Computed values

Crystal & Functional & Remark & Barrier height for electrons going from PbSe to GeSe [eV] \\
\hline
GeSe(100)/PbSe(111) & r²SCAN+rVV10 with HSE06 band edges & this method missed its lab check & 0.43 \\